First-principles data

The reaction O-H* + SiH3(NiPr2) → O-SiH3* + HNiPr2 (first ligand exchange) on Si0.5Ge0.5(100), with OH on each dimer's Si and H on its Ge, on alternate sides of the row (1.22 nm² cell) was studied in transition-state theory on HSE06-D3(BJ)//r2SCAN+rVV10 (remark: r2SCAN+rVV10 missed its lab check on barriers; one random arrangement of the alloy), where its lg(k/s⁻¹), adsorbed state → TS, at 100 °C equals 6.5, its lg(k/s⁻¹), adsorbed state → TS, at 200 °C equals 7.7, its lg(k/s⁻¹), adsorbed state → TS, at 300 °C equals 8.4 and its lg(k/s⁻¹), adsorbed state → TS, at 400 °C equals 9.0. The reaction O-H* + TaF5 → O-TaF4* + HF (first ligand exchange) on hydroxylated α-Al2O3 (0001) with a bridging OH density of 15.3 nm⁻² (lateral cell size 1.37 nm²) was studied in transition-state theory on r2SCAN+rVV10 (remark: this method missed its lab check on barriers), where its log10(kf/s⁻¹) at 100 °C starting from the adsorbed pre-reaction complex equals 3.5, its log10(kf/s⁻¹) at 200 °C starting from the adsorbed pre-reaction complex equals 5.1, its log10(kf/s⁻¹) at 300 °C starting from the adsorbed pre-reaction complex equals 6.2 and its log10(kf/s⁻¹) at 400 °C starting from the adsorbed pre-reaction complex equals 6.9. The reaction O-H* + Si3H8 → O-SiH2(SiH3)* + SiH4 (first ligand exchange) on OH-covered a-SiO2 with 4.1 OH sites per nm² (lateral cell size 1.45 nm²) was studied in transition-state theory on HSE06-D3(BJ)//r2SCAN+rVV10 (remark: r2SCAN+rVV10 missed its lab check on barriers; one patch of a glass that a learned potential made), where its log10(kf/s⁻¹) at 300 °C starting from the adsorbed pre-reaction complex equals -4.3 and its log10(kf/s⁻¹) at 400 °C starting from the adsorbed pre-reaction complex equals -1.9. The reaction N-H* + Ga(NMe2)3 → N-Ga(NMe2)2* + HNMe2 (first ligand exchange) on β-Si3N4(0001) terminated with 6.0 NH2 and 6.0 NH groups per nm² (lateral cell size 1.50 nm²) was studied in transition-state theory on r2SCAN+rVV10 (remark: this method missed its lab check on barriers; the products lie above the transition state), where its log10(kf/s⁻¹) at 100 °C starting from the adsorbed pre-reaction complex equals 5.9, its log10(kf/s⁻¹) at 200 °C starting from the adsorbed pre-reaction complex equals 7.3, its log10(kf/s⁻¹) at 300 °C starting from the adsorbed pre-reaction complex equals 8.3 and its log10(kf/s⁻¹) at 400 °C starting from the adsorbed pre-reaction complex equals 9.0. The reaction H(g) + CH3* → CH2* + H2(g) (abstraction by a radical) at a surface Si atom on otherwise H-covered 3C-SiC(001)-2×1 (adjacent Si-H group, surface supercell of 1.52 nm²) was studied in transition-state theory on rev-vdW-DF2//r2SCAN+rVV10 (remark: r2SCAN+rVV10 missed its lab check on barriers; a lower path may exist; the surface has already gained unpaired spins), where its lg(k/s⁻¹), adsorbed state → TS, at 1100 °C equals 11.9, its lg(k/s⁻¹), adsorbed state → TS, at 1350 °C equals 12.3 and its lg(k/s⁻¹), adsorbed state → TS, at 1600 °C equals 12.6. Within transition-state theory on HSE06-D3(BJ)//r2SCAN+rVV10, the reaction CH3* + H* → CH4(g) (recombinative desorption) at facing atoms of two dimer rows (Si-CH3 and Si-H) on otherwise passivated Si(001)-(2×1):H surface (lateral cell size 2.36 nm²) (remark: r2SCAN+rVV10 missed its lab check on barriers) is found to have a log₁₀[k(400 °C)/s⁻¹] for the barrier-crossing step of -9.4, a log₁₀[k(600 °C)/s⁻¹] for the barrier-crossing step of -4.3, a log₁₀[k(800 °C)/s⁻¹] for the barrier-crossing step of -1.1 and a log₁₀[k(1000 °C)/s⁻¹] for the barrier-crossing step of 1.1. The reaction Cl* + H* → HCl(g) (recombinative desorption) at two top atoms that face each other across a trough (In-Cl and P-H) on otherwise bare InP(110) (lateral cell area of 1.47 nm²) was studied in transition-state theory on HSE06-D3(BJ)//r2SCAN+rVV10 (remark: r2SCAN+rVV10 missed its lab check on barriers; the products lie above the transition state; the saddle may be that of another motion), where its lg(k/s⁻¹) at 400 °C equals 6.2, its lg(k/s⁻¹) at 550 °C equals 7.6 and its lg(k/s⁻¹) at 700 °C equals 8.6. Within transition-state theory on r2SCAN+rVV10, the etch step *RuO2 + *F → RuO2F(g) (the Ru is an adatom, and takes F from the terrace) on Ru(10-10) with 9.8×10¹⁴ F/cm² on its terrace (A = 0.92 nm² per surface cell) (remark: not checked against measurements; r2SCAN+rVV10's magnetism here may be an artefact; the products lie above the transition state) is found to have a log10[k(25 °C)/s⁻¹] for crossing the barrier of 11.5, a log10[k(250 °C)/s⁻¹] for crossing the barrier of 12.0 and a log10[k(600 °C)/s⁻¹] for crossing the barrier of 12.3. Within transition-state theory on HSE06-D3(BJ)//r2SCAN+rVV10, the reaction SiH3(NiPr2) → SiH3* + NiPr2* (dissociative adsorption) on bare Ge(100), with buckled dimers (p(2×2)) (1.28 nm² cell) (remark: r2SCAN+rVV10 missed its lab check on barriers) is found to have a lg(k/s⁻¹), adsorbed state → TS, at 100 °C of 2.7, a lg(k/s⁻¹), adsorbed state → TS, at 200 °C of 4.7, a lg(k/s⁻¹), adsorbed state → TS, at 300 °C of 6.1 and a lg(k/s⁻¹), adsorbed state → TS, at 400 °C of 7.0. The reaction O-H* + Cu(dmap)2 → O-Cu(dmap)* + Hdmap (first ligand exchange; dmap = 1-dimethylamino-2-propoxo) on hydroxylated m-HfO2(-111) with 2.3 terminal and 2.3 bridging OH groups per nm² (lateral cell area of 1.31 nm²) was studied in transition-state theory on r2SCAN+rVV10 (remark: this method missed its lab check on barriers; the products lie above the transition state), where its lg(k/s⁻¹), adsorbed state → TS, at 100 °C equals 11.0, its lg(k/s⁻¹), adsorbed state → TS, at 200 °C equals 11.4, its lg(k/s⁻¹), adsorbed state → TS, at 300 °C equals 11.6 and its lg(k/s⁻¹), adsorbed state → TS, at 400 °C equals 11.8. Within transition-state theory on rev-vdW-DF2//r2SCAN+rVV10, the reaction O-H* + AlMe2(OiPr) → O-AlMe(OiPr)* + CH4 (first ligand exchange) on hydroxylated anatase TiO2(001), with 4.7 terminal OH per nm² (1.28 nm² cell) (remark: r2SCAN+rVV10 missed its lab check on barriers; a barrierless path may exist) is found to have a lg(k/s⁻¹), adsorbed state → TS, at 100 °C of 4.1, a lg(k/s⁻¹), adsorbed state → TS, at 200 °C of 5.9, a lg(k/s⁻¹), adsorbed state → TS, at 300 °C of 7.1 and a lg(k/s⁻¹), adsorbed state → TS, at 400 °C of 7.9.